crystal  case  functional  remark  Mo 3d5/2 core-level binding energy (CLBE, Fermi-level reference, aligned to one measured peak) [eV]  EB(Mo 3d5/2) − EB(substrate Mo 3d5/2) [eV]
bare Mo(110) slab  surface Mo atom (bonded to 10 Mo, and to N and Ta of the adsorbate; 0.2 Å above the adsorbate-free surface's top heavy atom) beside the adsorbed product of the step Ta(NMe2)5 → Ta(NMe2)4* + NMe2*, at a coverage of 0.89/nm²  RPBE ΔSCF on r2SCAN+rVV10 geometries  its lab check passed, but had no case like this; the product may have lower forms  227.74  -0.16